First-principles data

We ran r²SCAN on K<sub>3</sub>Ta<sub>3</sub>O<sub>6</sub>(BO<sub>3</sub>)<sub>2</sub> [P-62m] and found that its frequency of the highest phonon mode is 1417 1/cm, its maximum longitudinal phonon frequency at the Gamma point is 1417 1/cm, its average phonon frequency ⟨ω⟩ is 408 1/cm, its Debye temp. (from avg. phonon frequency) is 784 K, its largest gap in the vibrational density of states (VDOS) is 154 1/cm and its zero-point vibrational energy is 76.0 meV atom⁻¹. We ran r²SCAN on AgAsTeO<sub>6</sub> [P-31c] and found that its frequency of the highest phonon mode is 720 1/cm, its average phonon frequency ⟨ω⟩ is 391 1/cm, its Debye temp. (from avg. phonon frequency) is 751 K, its largest gap in the vibrational density of states (VDOS) is 54 1/cm, its zero-point vibrational energy is 72.8 meV atom⁻¹ and its isochoric specific heat capacity (298 K) is 0.400 J g⁻¹ K⁻¹. When Gd<sub>2</sub>Mo<sub>3</sub>O<sub>12</sub> [Pba2] is calculated with r²SCAN, the frequency of the highest phonon mode is 999 1/cm, the maximum longitudinal phonon frequency at the Gamma point is 997 1/cm, the average phonon frequency ⟨ω⟩ is 368 1/cm, the Debye temp. (from avg. phonon frequency) is 705 K, the largest gap in the vibrational density of states (VDOS) is 335 1/cm and the zero-point vibrational energy is 68.4 meV atom⁻¹. When SnGeO<sub>4</sub> [Cmmm] is calculated with r²SCAN, the frequency of the highest phonon mode is 821 1/cm, the maximum longitudinal phonon frequency at the Gamma point is 821 1/cm, the average phonon frequency ⟨ω⟩ is 412 1/cm, the Debye temp. (from avg. phonon frequency) is 790 K, the largest gap in the vibrational density of states (VDOS) is 0 1/cm and the zero-point vibrational energy is 76.5 meV atom⁻¹. When LiPd [P-6m2] is calculated with r²SCAN, the frequency of the highest phonon mode is 458 1/cm, the average phonon frequency ⟨ω⟩ is 231 1/cm, the Debye temp. (from avg. phonon frequency) is 443 K, the largest gap in the vibrational density of states (VDOS) is 0 1/cm, the zero-point vibrational energy is 43.0 meV atom⁻¹ and the isochoric specific heat capacity (298 K) is 0.389 J g⁻¹ K⁻¹. We ran r²SCAN on NiHf2S4 [Cm] (remark: may be too low, without LO-TO splitting) and found that its frequency of the highest phonon mode is 414 1/cm. When HgIn<sub>4</sub>Te<sub>3</sub> [P2/c] is calculated with r²SCAN+rVV10, the frequency of the highest phonon mode is 121 1/cm, the average phonon frequency ⟨ω⟩ is 76 1/cm, the Debye temp. (from avg. phonon frequency) is 146 K, the largest gap in the vibrational density of states (VDOS) is 0 1/cm, the zero-point vibrational energy is 14.1 meV atom⁻¹ and the isochoric specific heat capacity (298 K) is 0.189 J g⁻¹ K⁻¹. We ran r²SCAN+U on Sr<sub>3</sub>FeScO<sub>6</sub> [R-3c] and found that its frequency of the highest phonon mode is 617 1/cm, its average phonon frequency ⟨ω⟩ is 291 1/cm, its Debye temp. (from avg. phonon frequency) is 559 K, its largest gap in the vibrational density of states (VDOS) is 6 1/cm, its zero-point vibrational energy is 54.1 meV atom⁻¹ and its isochoric specific heat capacity (298 K) is 0.496 J g⁻¹ K⁻¹.